Be2AlNi3 [P-3m1] by r2SCAN meta-GGA → formation energy per atom -0.48 eV per atom
WMoN$_2$ [P3m1, No. 156] by PET-OMAD-S (machine-learned potential) → formation energy per atom -0.28 eV per atom
Ge2BiSb3Te8 [Cm] by optB88-vdW (remark: doubtful: it includes the strain energy of another functional's geometry) → formation energy per atom -0.01 eV per atom
Sr$_3$ZrTiRuO$_9$ [P3m1, No. 156] by DFT (PBEsol) → formation energy per atom -2.83 eV per atom
LaYGeI$_2$ [P2/m, No. 10] by DFT-LDA (remark: doubtful: it includes the strain energy of another functional's geometry) → formation energy per atom -1.47 eV per atom
B1 AgCl by DFT (PBE) (remark: doubtful: it includes the strain energy of another functional's geometry) → formation energy per atom -0.45 eV per atom; vs experimental value: formation enthalpy = -0.6581 eV/atom (298.15 K)
Na$_2$TaNbO$_6$ [R3, No. 146] by DFT (PBE) → formation energy per atom -2.60 eV per atom
zinc-blende GaP [F-43m, No. 216] by DFT (PBEsol) → formation energy per atom -0.41 eV per atom; vs experimental value: formation enthalpy = -24.4 kcal/mol (sphalerite, 298 K, dissociation pressure)
Al$_2$GaAs$_3$ [Cc, No. 9] by LAK (remark: doubtful: it includes the strain energy of another functional's geometry) → formation energy per atom -0.54 eV per atom
Ca$_4$Si$_6$BC [R3, No. 146] by PET-MAD-S 1.6 (machine-learned potential) → formation energy per atom -0.26 eV per atom
La$_3$SeS$_2$ [Immm, No. 71] by DFT (PBE) → formation energy per atom -2.10 eV per atom
chalcopyrite CdSiAs$_2$ [I-42d, No. 122] by DFT (PBEsol) → formation energy per atom -0.10 eV per atom; vs experimental value: formation enthalpy = -74.5 kJ/mol
ScZn$_2$ [I4$_1$/amd, No. 141] by PET-OMat-S (machine-learned potential) → formation energy per atom -0.25 eV per atom
Re$_3$Ir [I4/mmm, No. 139] by DFT (PBEsol) → formation energy per atom -0.09 eV per atom
Sc$_3$InGaN$_5$ [Cm, No. 8] by DFT (PBEsol) (remark: doubtful: it includes the strain energy of another functional's geometry) → formation energy per atom -1.22 eV per atom
ZnMg<sub>2</sub>Ba<sub>3</sub>B<sub>3</sub>O<sub>9</sub>F<sub>3</sub> [R3] by SevenNet-l3i5 (machine-learned potential) → formation energy per atom -2.85 eV per atom